adsorbed CH3OH → adsorbed CH2OH + adsorbed H on Ru(0001) bearing 1.9 adsorbed chd per nm² (1.59 nm² cell, chd: 1,3-cyclohexadiene) was studied in optB88-vdW//rev-vdW-DF2 (remark: the same calculation in rev-vdW-DF2 missed its lab check on clean surfaces' barriers; any barrier to entering the layer is left out), where its transition-state energy referenced to the vapour-phase reactant equals 0.15 eV.
Within RPBE//rev-vdW-DF2, the dissociation of adsorbed (CH3)2NNH2 to adsorbed N(CH3)2 and NH2 on the Mo(110) surface with NH preadsorbed at a coverage of 10.7 nm⁻² (surface cell area 1.12 nm²) (remark: any barrier to entering the layer is left out; further bonds break past the saddle) is found to have a transition-state energy referenced to the vapour-phase reactant of 1.21 eV.